Computed values

- BaPbTi2O6 [P4/mmm, #123]: PW91 formation enthalpy -2.87 eV per atom